| Crystal | Space group | System | Method | Remark | Result |
|---|---|---|---|---|---|
| SiO2(101) (α-cristobalite, OSiMe3: 2.4 nm⁻², OH: 2.4 nm⁻²) | - | O atom (in OH; bonded to H, and to C of the surface; accepting an H bond from O, donating an H bond to O) of reacted H2O2 (split into CH4O (with CH3 from the slab, with no bond to the surface) and OH (on Si)), coverage 0.61 × 10¹⁴ cm⁻² | r²SCAN on r²SCAN+rVV10 geometries | one of several forms of this termination; other products may be lower | Bader charge of O (ground state) -1.20 e; Bader charge of O (with the core hole, counting its charge) -0.72 e; adsorbate's gain of Bader electrons with the core hole (which overstates the charge transfer) 0.33 |
| HCl on the 2×1 reconstructed Si(100) surface terminated by one Br per dimer atom | - | non-dissociative adsorption, θ = 0.85 nm⁻² | r²SCAN+rVV10 | not checked against measurements | adsorption energy (negative if bound) -0.20 eV |
| amorphous InGaZnO4 (cooled at 270 K/ps) | - | O atom (bonded to 3 Ga at 1.80 to 1.99 Å), defect-free, quenched sample 4 | r²SCAN with semicore states | such values missed their lab check; a learned potential made the glass | quadrupole coupling C_Q of ¹⁷O 4.46 MHz |
| surface reaction Ru(CH3)F4(ads) + H(ads) → RuF4(ads) + CH4(ads) on Ru(0001) | - | - | rev-vdW-DF2 | - | Ru-C distance in the transition state (breaking bond) 2.12 Å; C-H distance in the transition state (forming bond) 1.95 Å; magnitude of the transition state's imaginary frequency (rigid slab) 221 cm-1; net Bader charge on the adsorbate in the transition state -1.25 e; zero-point correction to the forward barrier 0.07 eV |
| amorphous HfO2 with 6.7 OH per nm² | - | inhibitor layer of trimethoxy(propyl)silane (bound by Si(nPr)(OMe)3 + H* → SiC5H13O2* + CH4O), 1.19 nm² cell | ωB97M-V//r²SCAN+rVV10 | r2SCAN+rVV10 missed its lab check on layers' densities and losses; one patch of a glass that a learned potential made | reaction energy per added molecule (from 0 to 0.8 per nm²) -1.07 eV; reaction energy per added molecule (from 0.8 to 1.7 per nm²) -1.19 eV; reaction energy per added molecule (from 1.7 to 2.5 per nm²) -0.67 eV; reaction energy per added molecule (from 2.5 to 3.3 per nm²) 0.13 eV |
| Mo | Im-3m | free-standing 0.86 nm diameter [111] nanowire, 10 atoms per repeat, 300 K, current along the wire | r2SCAN | not checked against measurements; magnetic here, unlike the bulk, perhaps spuriously; functionals differ widely on its moments; another spin state competes; the k-mesh may miscount a channel | ballistic conductance 9.66 G₀; ballistic conductance per cross-sectional area 1.30 ×10¹⁵ S/m²; ratio to the bulk's ballistic conductance per area 1.08; ratio to the bulk's conductivity (at the same constant relaxation time) 0.686; share of the ballistic conductance in the majority spin channel 49 % |